With r2SCAN ΔSCF on r2SCAN+rVV10 geometries, we obtain for a C atom (bonded to 2 H and 2 C; one of 2 alike) of intact adsorbed BuNH2 on Mo(110), with half a layer of O in threefold hollows (2×1) (coverage 0.89 per nm²) (remark: not checked against measurements; the hole is probably overscreened in this small cell) a core-level C 1s binding-energy shift (relative to C bonded to 2 H and 2 C in gaseous BuNH2, 1.52 and 1.52 Å from its heavy neighbours, after adding the adsorbate-free surface's work function) of -0.39 eV and a final-state (screening) part of the C 1s shift (relative to C bonded to 2 H and 2 C in gaseous BuNH2, 1.52 and 1.52 Å from its heavy neighbours, after adding the adsorbate-free surface's work function) of -1.51 eV. Calculations on the reaction Ru(EtCp)* + H2 → RuH* + EtCpH on hydroxylated monoclinic ZrO2(-111), with 4.5 bridging OH per nm², carrying the product of O-H* + Ru(EtCp)2 → O-Ru(EtCp)* + EtCpH (A = 1.33 nm², P = 10 Pa) with transition-state theory on HSE06-D3(BJ)//r2SCAN+rVV10 (remark: not checked against measurements; a lower path may exist; the precursor's own reaction is doubtful) yield an Arrhenius activation energy referenced to the adsorbed state at 250 °C of 1.39 eV, a log10 of the first-order rate constant for reaction of the adsorbed species, in s⁻¹, at 250 °C of -0.5, a common logarithm of the rate coefficient for the reverse process (per second) at 250 °C of 0.8 and a log10 of the forward rate per site in s⁻¹ at 250 °C, ignoring the reverse reaction of -9.6. Calculations on a free-standing [001] NW (diameter 0.96 nm) of copper dialuminide (CuAl2) (I4/mcm, No. 140) (modeled as a periodic Al16Cu8 cell of 24 atoms) with RPBE on rescaled r2SCAN geometries (remark: this method missed its lab check on elements' work functions; partly reconstructed from the ideal cut) yield a workfunction ϕ of 4.22 eV. Calculations on the band of the skeletal bend at CH bonded to two C and Hf (the higher in wavenumber of 2 such; 2 modes per cell) at the reacting site after the step O-H* + Hf(MeCp)2Me(OMe) → O-Hf(MeCp)2(OMe)* + CH4 on SiO2(101) (α-cristobalite, 4.9 single silanols/nm²) (lateral cell size 1.6 nm²) with PBEsol (remark: not checked against measurements; the product may have lower forms; rough, from few k-points) yield a sum of the two in-plane components of the infrared intensity per cell of 4.6 km/mol.